1. C4Cl3CoGeO4 (R3, rhombohedral), at 1.5 GPa: rVV10 (remark: without LO-TO splitting) highest optical phonon frequency at Γ 2091 cm-1
2. Co2InTa (P4/mmm, tetragonal): PET-OMat-S (machine-learned potential) (remark: without LO-TO splitting) highest optical phonon frequency at Γ 212 cm-1
3. B6MgV2 (P6/mmm, hexagonal): PET-MAD-S 1.6 (machine-learned potential) (remark: without LO-TO splitting) highest optical phonon frequency at Γ 859 cm-1
4. Pd5Pt4 (C2/m): PET-OMAD-S (machine-learned potential) (remark: without LO-TO splitting) highest optical phonon frequency at Γ 216 cm-1
5. CuF6K (R-3, rhombohedral): PBEsol (remark: without LO-TO splitting) highest optical phonon frequency at Γ 632 cm-1
6. BaLiTe3Y (Cmcm, orthorhombic): PBEsol (remark: without LO-TO splitting) highest optical phonon frequency at Γ 349 cm-1
7. SrMg6Al2 (P4/mmm): PET-OMAD-S (machine-learned potential) (remark: without LO-TO splitting) highest optical phonon frequency at Γ 319 cm-1
8. Cu5Ta (P4/mmm, tetragonal): MACE-MPA-0 (machine-learned potential) (remark: without LO-TO splitting) highest optical phonon frequency at Γ 220 cm-1
9. C2Cl16Si6 (P-1), at 4.5 GPa: PET-MAD-S 1.6+D3(BJ) (machine-learned potential) (remark: without LO-TO splitting) highest optical phonon frequency at Γ 912 cm-1
10. NO2PbTa (P4mm, tetragonal): PBEsol (remark: without LO-TO splitting) highest optical phonon frequency at Γ 692 cm-1
11. AlLaO4Sr (I4mm, tetragonal): r2SCAN (remark: without LO-TO splitting) highest optical phonon frequency at Γ 660 cm-1
12. Al4CoGd2Si2 (I4/mmm, tetragonal): MACE-MPA-0 (machine-learned potential) (remark: without LO-TO splitting) highest optical phonon frequency at Γ 367 cm-1
13. Al2CaTe4 (I422, tetragonal): PET-OMAD-S (machine-learned potential) (remark: without LO-TO splitting) highest optical phonon frequency at Γ 337 cm-1
14. Co4FeSn5 (P4/mmm, tetragonal): PET-OMat-S (machine-learned potential) (remark: without LO-TO splitting) highest optical phonon frequency at Γ 184 cm-1
15. Al2S4Te (C2/m, monoclinic): PET-OMat-S+D3(BJ) (machine-learned potential) (remark: without LO-TO splitting) highest optical phonon frequency at Γ 526 cm-1
16. Si6TaV2 (C222, orthorhombic): MACE-MPA-0 (machine-learned potential) (remark: without LO-TO splitting) highest optical phonon frequency at Γ 409 cm-1
17. K2GeBr4 (I4/mmm): PBEsol (remark: without LO-TO splitting) highest optical phonon frequency at Γ 136 cm-1
18. CuS2Y (P-4m2, tetragonal): PET-OMat-S (machine-learned potential) (remark: without LO-TO splitting) highest optical phonon frequency at Γ 307 cm-1
19. FeInRuTa (F-43m, cubic): MACE-MPA-0 (machine-learned potential) (remark: without LO-TO splitting) highest optical phonon frequency at Γ 231 cm-1
20. Cu2MnNi8 (C2/m, monoclinic): PET-OMat-S (machine-learned potential) (remark: without LO-TO splitting) highest optical phonon frequency at Γ 269 cm-1
21. C6H16ClIN2Zn (C2/c, monoclinic), at 1 GPa: rVV10 (remark: without LO-TO splitting) highest optical phonon frequency at Γ 3080 cm-1
22. MgTi3C (Pm-3m): PBEsol (remark: without LO-TO splitting) highest optical phonon frequency at Γ 658 cm-1
23. Co7Ni3 (C2/m, monoclinic): PET-OMat-S (machine-learned potential) (remark: without LO-TO splitting) highest optical phonon frequency at Γ 257 cm-1
24. AgCs2CuTe2 (P-6m2, hexagonal): AM05 (remark: without LO-TO splitting) highest optical phonon frequency at Γ 176 cm-1
25. Cs3KRb2O6 (Imm2): SevenNet-l3i5 (machine-learned potential) (remark: without LO-TO splitting) highest optical phonon frequency at Γ 767 cm-1
26. Al2InN2Sb (Cm, monoclinic): HSE06 (remark: without LO-TO splitting) highest optical phonon frequency at Γ 824 cm-1
27. Mg3Pt2 (P-3m1, trigonal): HSE12s (remark: without LO-TO splitting) highest optical phonon frequency at Γ 302 cm-1
28. TaZn3 (I4/mmm): HSEsol (remark: without LO-TO splitting) highest optical phonon frequency at Γ 221 cm-1
29. Cu3FeZr4 (P4/mmm, tetragonal): HSE06 (remark: doubtful: the result may have an error that comes from the set-up or the analysis; without LO-TO splitting) highest optical phonon frequency at Γ 237 cm-1
30. Cd5Cu3 (I4mm, tetragonal): PET-MAD-S 1.6 (machine-learned potential) (remark: without LO-TO splitting) highest optical phonon frequency at Γ 185 cm-1
31. Zr5Mo2 (I4/mmm): PET-OMat-S (machine-learned potential) (remark: without LO-TO splitting) highest optical phonon frequency at Γ 252 cm-1
32. PtS6Sn2 (P-3m1, trigonal): PET-OMat-S+D3(BJ) (machine-learned potential) (remark: without LO-TO splitting) highest optical phonon frequency at Γ 360 cm-1